First-principles data

1. Li2UO4 (I4/mmm): HSE06+BSE (remark: doubtful) binding energy of the lowest direct exciton 1.799 eV, energy of the lowest bright exciton 3.368 eV
2. trigonal CuPd2In2 (P-3m1, #164): r²SCAN volume 18.2 Å³ per atom
3. trigonal Ga2Al2Se3S (P3m1, #156), P = 1 GPa: HSE06@PBE computed band gap 1.62 eV
4. tetrafluoromethane phase II, P = 4 GPa: HSE06+D3 longest distance from C to its first shell of neighbours 1.322 Å, change in volume -21.83 %